Task: estimate the r2SCAN meta-GGA result for an O atom (bonded to 2 Ga and 1 Zn; 2.89 Å from the defect) at an O vacancy (charge 0; the missing O was bonded to 2 In and 2 Ga; nearest metals Ga at 1.7 Å, In at 1.9 Å, Ga at 2.6 Å, In at 2.7 Å and Ga at 3.6 Å) in amorphous 2:3:1 indium-gallium-zinc oxide (remark: not checked against measurements; a learned potential made the glass; with the core hole its sign may differ).
Answer: initial-state O 1s binding energy relative to the average for oxygen in the defect-free film -0.47 eV and O 1s binding energy shift without final-state effects, relative to the same atom in the absence of the defect -0.08 eV

Q: What does r2SCAN meta-GGA give for an O atom (bonded to 2 In and 1 Ga; 3.83 Å from the defect) at interstitial H (charge +1; as a hydroxyl; nearest metals Ga at 2.5 Å, In at 2.7 Å, In at 2.8 Å, Ga at 3.1 Å and In at 3.1 Å) in amorphous In-Ga oxide (In:Ga = 2:1) (remark: not checked against measurements; a learned potential made the glass; includes a lasting rearrangement of the glass; without the cell's charged background, about 0.2 eV higher per unit of positive charge; with the core hole its sign may differ)?
A: The initial-state O 1s binding energy relative to the average for oxygen in the defect-free film is 0.18 eV and the O 1s binding energy shift without final-state effects, relative to the same atom in the absence of the defect is 0.04 eV.

Q: What does r2SCAN meta-GGA give for an O atom (bonded to 2 In, 1 Ga and 1 Zn; 3.89 Å from the defect) at an O vacancy (charge +2; the missing O was bonded to 2 In, 1 Ga and 1 Zn; nearest metals Ga at 2.0 Å, In at 2.1 Å, Zn at 2.2 Å, In at 2.2 Å and In at 3.4 Å) in amorphous In-Ga-Zn oxide (In:Ga:Zn = 3:2:1) (remark: not checked against measurements; a learned potential made the glass; without the cell's charged background, about 0.2 eV higher per unit of positive charge; with the core hole its sign may differ)?
A: The initial-state O 1s binding energy relative to the average for oxygen in the defect-free film is 0.51 eV and the O 1s binding energy shift without final-state effects, relative to the same atom in the absence of the defect is 0.29 eV.

Q: What does r2SCAN meta-GGA give for an O atom (bonded to 3 Ga; 3.04 Å from the defect) at an O vacancy (charge +2; the missing O was bonded to 3 Ga; nearest metals Ga at 1.9 Å, Ga at 2.1 Å, Ga at 2.4 Å, Ga at 3.5 Å and Ga at 3.5 Å) in Ga2O3 in the amorphous phase (remark: not checked against measurements; a learned potential made the glass; without the cell's charged background, about 0.2 eV higher per unit of positive charge; with the core hole its sign may differ)?
A: The initial-state O 1s binding energy relative to the average for oxygen in the defect-free film is 0.19 eV and the O 1s binding energy shift without final-state effects, relative to the same atom in the absence of the defect is 0.30 eV.

Q: What does r2SCAN meta-GGA give for an O atom (bonded to 3 In and 1 Ga; 3.29 Å from the defect) at an O vacancy with one H 2.2 Å away (charge -1; as H on metal; the missing O was bonded to 4 In; the metals nearest to the vacant site are In at 1.8 Å, In at 2.0 Å, In at 2.4 Å, In at 2.6 Å and In at 3.7 Å) in amorphous In-Ga-Zn oxide (In:Ga:Zn = 3:1:1) (remark: not checked against measurements; a learned potential made the glass; it may ionize in a larger cell; metals trap two of the electrons, and in HSE06 such forms are almost never as stable as charge +1; without the cell's charged background, about 0.2 eV higher per unit of positive charge; with the core hole its sign may differ)?
A: The initial-state O 1s binding energy relative to the average for oxygen in the defect-free film is -0.17 eV and the O 1s binding energy shift without final-state effects, relative to the same atom in the absence of the defect is -0.23 eV.

Task: estimate the r2SCAN meta-GGA result for an O atom (bonded to 1 Ga and 2 Zn; 2.71 Å from the defect) at an O vacancy with one H 2.3 Å away (charge -1; as H on metal; the missing O was bonded to 2 Ga and 1 Zn; the metals nearest to the vacant site are Ga at 1.6 Å, Ga at 1.8 Å, Zn at 2.5 Å, Zn at 2.9 Å and Zn at 3.3 Å) in a-Ga-Zn-O (cation ratio Ga:Zn = 1:5) (remark: not checked against measurements; a learned potential made the glass; metals trap two of the electrons, and in HSE06 such forms are almost never as stable as charge +1; without the cell's charged background, about 0.2 eV higher per unit of positive charge; with the core hole its sign may differ).
Answer: initial-state O 1s binding energy relative to the average for oxygen in the defect-free film -0.07 eV and O 1s binding energy shift without final-state effects, relative to the same atom in the absence of the defect 0.01 eV

Q: What does r2SCAN meta-GGA give for an O atom (bonded to 2 In and 1 Ga; to 3 In and 1 Ga without the defect; 3.73 Å from the defect) at interstitial H (charge -1; as a hydroxyl; nearest metals Zn at 2.5 Å, In at 2.5 Å, Zn at 2.5 Å, In at 2.6 Å and Zn at 2.6 Å) in InGaZnO4 quenched into the amorphous state at 3 K ps⁻¹ (remark: not checked against measurements; a learned potential made the glass; it may ionize in a larger cell; metals trap two of the electrons, and in HSE06 such forms are almost never as stable as charge +1; includes a lasting rearrangement of the glass; without the cell's charged background, about 0.2 eV higher per unit of positive charge; with the core hole its sign may differ)?
A: The initial-state O 1s binding energy relative to the average for oxygen in the defect-free film is -0.61 eV and the O 1s binding energy shift without final-state effects, relative to the same atom in the absence of the defect is -0.67 eV.

Task: estimate the r2SCAN meta-GGA result for an O atom (bonded to 3 Ga; 3.01 Å from the defect) at an O vacancy (charge 0; the missing O was bonded to 2 Ga and 1 Zn; nearest metals Ga at 1.6 Å, Ga at 1.6 Å, Zn at 2.3 Å, Ga at 2.9 Å and Ga at 3.2 Å) in a-Ga-Zn-O (cation ratio Ga:Zn = 5:1) (remark: not checked against measurements; a learned potential made the glass; with the core hole its sign may differ).
Answer: initial-state O 1s binding energy relative to the average for oxygen in the defect-free film -0.43 eV and O 1s binding energy shift without final-state effects, relative to the same atom in the absence of the defect -0.13 eV

Task: estimate the r2SCAN meta-GGA result for an O atom (bonded to 4 Zn; 3.62 Å from the defect) at interstitial H (charge -1; as a hydroxyl; nearest metals Zn at 2.1 Å, Zn at 2.3 Å, Zn at 2.4 Å, In at 2.5 Å and In at 2.7 Å) in amorphous 2:1:3 indium-gallium-zinc oxide (remark: not checked against measurements; a learned potential made the glass; the structure isn't a minimum in HSE06; metals trap two of the electrons, and in HSE06 such forms are almost never as stable as charge +1; includes a lasting rearrangement of the glass; without the cell's charged background, about 0.2 eV higher per unit of positive charge; with the core hole its sign may differ).
Answer: initial-state O 1s binding energy relative to the average for oxygen in the defect-free film 0.09 eV and O 1s binding energy shift without final-state effects, relative to the same atom in the absence of the defect 0.35 eV

Q: What does r2SCAN meta-GGA give for an O atom (bonded to 2 In and 1 Ga; 3.26 Å from the defect) (the higher in shift of 2 such) at two interstitial H from a split H2 (charge 0; as one H on metal and a hydroxyl; the metals nearest to either H are In at 1.9 Å, In at 2.4 Å, Ga at 2.4 Å, In at 2.5 Å and In at 2.9 Å) in a-In-Ga-O (cation ratio In:Ga = 3:1) (remark: not checked against measurements; a learned potential made the glass; with the core hole its sign may differ)?
A: The initial-state O 1s binding energy relative to the average for oxygen in the defect-free film is 0.29 eV and the O 1s binding energy shift without final-state effects, relative to the same atom in the absence of the defect is 0.07 eV.

Task: estimate the r2SCAN meta-GGA result for an O atom (bonded to 2 In and 2 Zn; 2.80 Å from the defect) at interstitial H (charge -1; as H on metal; nearest metals In at 1.9 Å, In at 2.0 Å, Zn at 2.5 Å, Zn at 2.8 Å and In at 3.0 Å) in a-In-Zn-O (cation ratio In:Zn = 2:1) (remark: not checked against measurements; a learned potential made the glass; usually not the lowest form at this charge; without the cell's charged background, about 0.2 eV higher per unit of positive charge; with the core hole its sign may differ).
Answer: initial-state O 1s binding energy relative to the average for oxygen in the defect-free film 0.01 eV and O 1s binding energy shift without final-state effects, relative to the same atom in the absence of the defect -0.21 eV

Q: What does r2SCAN meta-GGA give for an O atom (bonded to 3 Ga; 3.72 Å from the defect) at interstitial H (charge -1; as H on metal; nearest metals Ga at 1.6 Å, Ga at 1.7 Å, Ga at 2.7 Å, Ga at 3.1 Å and Ga at 3.1 Å) in a-In-Ga-O (cation ratio In:Ga = 1:5) (remark: not checked against measurements; a learned potential made the glass; usually not the lowest form at this charge; without the cell's charged background, about 0.2 eV higher per unit of positive charge; with the core hole its sign may differ)?
A: The initial-state O 1s binding energy relative to the average for oxygen in the defect-free film is 0.00 eV and the O 1s binding energy shift without final-state effects, relative to the same atom in the absence of the defect is -0.05 eV.

Q: What does r2SCAN meta-GGA give for an O atom (bonded to 1 In and 2 Ga; 3.93 Å from the defect) at an O vacancy (charge 0; the missing O was bonded to 1 In, 1 Ga and 1 Zn; nearest metals Ga at 1.5 Å, In at 1.8 Å, Zn at 2.5 Å, Ga at 3.3 Å and Ga at 3.5 Å) in amorphous 1:4:1 indium-gallium-zinc oxide (remark: not checked against measurements; a learned potential made the glass; with the core hole its sign may differ)?
A: The initial-state O 1s binding energy relative to the average for oxygen in the defect-free film is -0.59 eV and the O 1s binding energy shift without final-state effects, relative to the same atom in the absence of the defect is -0.18 eV.

Q: What does r2SCAN meta-GGA give for an O atom (bonded to 3 In and 1 Zn; to 4 In without the defect; 2.15 Å from the defect) at an O vacancy (charge +2; the missing O was bonded to 3 In and 1 Zn; nearest metals Zn at 1.8 Å, In at 2.5 Å, In at 2.7 Å, In at 2.7 Å and Zn at 3.0 Å) in a-In-Zn-O (cation ratio In:Zn = 1:1) (remark: not checked against measurements; a learned potential made the glass; includes a lasting rearrangement of the glass; without the cell's charged background, about 0.2 eV higher per unit of positive charge; with the core hole its sign may differ)?
A: The initial-state O 1s binding energy relative to the average for oxygen in the defect-free film is 0.20 eV and the O 1s binding energy shift without final-state effects, relative to the same atom in the absence of the defect is -0.18 eV.

Task: estimate the r2SCAN meta-GGA result for an O atom (bonded to 1 In and 3 Zn; 2.81 Å from the defect) at interstitial H (charge -1; as H on metal; nearest metals Zn at 1.7 Å, Zn at 1.7 Å, Zn at 1.7 Å, Zn at 3.3 Å and Zn at 3.4 Å) in a-In-Zn-O (cation ratio In:Zn = 1:5) (remark: not checked against measurements; a learned potential made the glass; usually not the lowest form at this charge; without the cell's charged background, about 0.2 eV higher per unit of positive charge; with the core hole its sign may differ).
Answer: initial-state O 1s binding energy relative to the average for oxygen in the defect-free film -0.07 eV and O 1s binding energy shift without final-state effects, relative to the same atom in the absence of the defect -0.11 eV

Q: What does r2SCAN meta-GGA give for an O atom (bonded to 2 In and 1 Ga; 3.23 Å from the defect) at an O vacancy (charge +2; the missing O was bonded to 2 In and 2 Zn; nearest metals Zn at 1.8 Å, Zn at 2.0 Å, In at 2.4 Å, In at 2.4 Å and Ga at 3.1 Å) in amorphous 5:1:3 indium-gallium-zinc oxide (remark: not checked against measurements; a learned potential made the glass; includes a lasting rearrangement of the glass; without the cell's charged background, about 0.2 eV higher per unit of positive charge; with the core hole its sign may differ)?
A: The initial-state O 1s binding energy relative to the average for oxygen in the defect-free film is -0.22 eV and the O 1s binding energy shift without final-state effects, relative to the same atom in the absence of the defect is -0.37 eV.